Computed values

[DFT-PBEsol] hexagonal BCo6Ge2 (P-62m), Si atom occupying a Ge lattice site (Si_{Ge}), substituted fraction x = 1/6: substitution energy = -0.92 eV
[hybrid DFT (HSE06)] (10-10) hexagonal Be2Ru surface (P63/mmc), slab thickness = 11.2 Å (remark: doubtful: it includes the strain energy of another functional's geometry): surface energy = 3.10 J/m2
[r2SCAN-L] orthorhombic SiTiW (Pnma), neutral vacant Si site (Va_{Si}), supercell of 24 atoms: density of states within about 0.4 eV of the Fermi level = 0.537 states/eV per atom
[hybrid DFT (HSE06)] (10-10) hexagonal Ba3Bi2Na3P surface (P-62m), slab thickness = 14.5 Å: surface energy = 0.58 J/m2
[DFT (r2SCAN)] tetragonal CoK5O2Se (P4/mmm), neutral vacant Co site (Va_{Co}), supercell of 36 atoms: mean outward shift of the defect site's first shell of neighbours = 0.257 Å, largest shift of a host atom = 0.257 Å
[PET-MAD-S 1.6 (machine-learned potential)] Ca2Pt2Sn (Immm): shear modulus (Hill average) = 36.23 GPa, Young's modulus (Hill average) = 93.99 GPa, Poisson's ratio (Hill average) = 0.297, longitudinal speed of sound in a polycrystal = 3.816 km/s, transverse speed of sound in a polycrystal = 2.050 km/s, elastic Debye temperature = 240.7 K
[hybrid DFT (HSE06)] Sn2Ge2SeTe3 (Cm): theoretical band gap = 0.46 eV
[HSE12s+SOC] monoclinic Ga3In5Se6Te2 (Cm), two-dimensional crystal, 1-layer slab (remark: doubtful): electron affinity = 3.91 eV
[TM] L12 Fe3Ga, Pb atom occupying a Ga lattice site (Pb_{Ga}), substituted fraction x = 1/8 (remark: doubtful: it includes the strain energy of another functional's geometry): substitution energy = 2.39 eV
[DFT (r2SCAN)] (1 0 0) tetragonal Ge3N4O3Y2 surface (P-421m), slab thickness = 3.9 Å: ionization potential = 4.86 eV
[DFT (r2SCAN)] (0 1 0) orthorhombic La2OS2 surface (Cmc21), slab thickness = 22.9 Å: ionization potential = 4.87 eV
[PET-OMat-S (machine-learned potential)] Nb3V2Tl (Cmmm): transverse speed of sound in a polycrystal = 2.197 km/s, elastic Debye temperature = 283.7 K
[TASK] tetragonal FrLiO4W (I-4), neutral vacant W site (Va_{W}), supercell of 28 atoms (remark: doubtful: the cell's symmetry or starting geometry may have kept it from a lower structure): net spin moment of the cell = 5.996 μB, largest spin moment on one atom = 1.321 μB
[DFT-PBEsol] tetragonal CGe4Sn (I-4m2), Ga atom occupying a Ge lattice site (Ga_{Ge}) (next to 2 Ge and 2 Sn), substituted fraction x = 1/20: density of states within about 0.4 eV of the Fermi level = 0.200 states/eV per atom
[DFT (r2SCAN)] (10-11) hexagonal Ca5Pb3 surface (P63/mcm), slab thickness = 10.4 Å: surface energy = 0.61 J/m2
[r2SCAN+D3(BJ)] monoclinic Hf2S3Se4Ta2Te (Cm): theoretical band gap = 0.00 eV
[MS1] tetragonal CoIrSi2Sr (I-4m2), Rh atom occupying a Co lattice site (Rh_{Co}), substituted fraction x = 1/5 (remark: doubtful: it includes the strain energy of another functional's geometry): substitution energy = -1.18 eV
[DFT-PBEsol] cubic Bi2Pd (Pa-3), neutral Bi on the Pd site (Bi_{Pd}), supercell of 24 atoms: density of states within about 0.4 eV of the Fermi level = 0.480 states/eV per atom
[DFT-PBEsol] (0 0 1) tetragonal GaMnSn surface (I4/mmm), slab thickness = 6.1 Å: work function = 4.66 eV
[DFT-PBEsol] trigonal AgAl4Cu (P3m1): volume = 15.4 Å³/atom
[sX-LDA] In3AlP2As2 (P3m1), neutral P-on-Al antisite, 32-atom cell: theoretical gap between filled and empty levels = 0.000 eV
[DFT (LDA)] trigonal GaIn3N6Sc2 (P3m1), Mg atom occupying an In lattice site (Mg_{In}) (site 1 of 3), substituted fraction x = 1/9: theoretical widest gap near the Fermi level = 1.625 eV, theoretical gap between filled and empty levels = 0.000 eV
[DFT-PBEsol] Hf3TaAl2C2 (P3m1), neutral Hf vacancy (site 1 of 3), 32-atom cell, from the pure elements: formation energy = 4.86 eV
[rMS-RPBEl] Fr2NiCl6 (Fm-3m), neutral Cl vacancy, 36-atom cell, from the pure elements (remark: doubtful: it includes the strain energy of another functional's geometry): formation energy = -0.11 eV